First-principles data

At the transition-state theory on r²SCAN+rVV10 level, the reaction [C6H5O3P]H* + Hf(NMe2)4 → [C6H5O3P]Hf(NMe2)3* + HNMe2 (Hf(NMe2)4 = tetrakis(dimethylamido)hafnium) at a full inhibitor layer of phenylphosphonic acid (bound by PhPO3H2 + OH* → PC6H5O3* + H* + H2O; 3.3 per nm²), less one molecule per cell, on amorphous HfO2 surface bearing 6.7 OH groups per nm² (lateral cell area 1.19 nm², under 10 Pa of gas) (remark: not checked against measurements; an upper limit; one patch of a glass that a learned potential made; the reference layer relaxed to a lower form; with estimated vibrations) shows a log10 of net reaction events per site per second at 150 °C, disregarding competing reactions of 4.1, a log10 of net reaction events per site per second at 250 °C, disregarding competing reactions of 4.1 and a log10 of net reaction events per site per second at 350 °C, disregarding competing reactions of 4.0.

At the transition-state theory on ωB97M-V//r²SCAN+rVV10 level, the reaction O-[C3H9Si]* + Al(iBu)3 → O-Al(iBu)2* + [C3H9Si]iBu (Al(iBu)3 = triisobutylaluminium) at a full inhibitor layer of (dimethylamino)trimethylsilane (bound by SiMe3(NMe2) + H* → SiC3H9* + C2H7N; 0.7 per nm²) on methylated amorphous SiO2 (a model of SiOCH), with 2.8 Si-CH3 and 1.4 OH per nm² (1.45 nm² cell, gas at 10 Pa) (remark: not checked against measurements; one patch of a glass that a learned potential made; the slab may have a lower form; with estimated vibrations) shows a log10 of net reaction events per site per second at 150 °C, disregarding competing reactions of -14.7, a log10 of net reaction events per site per second at 250 °C, disregarding competing reactions of -12.6 and a log10 of net reaction events per site per second at 350 °C, disregarding competing reactions of -11.2.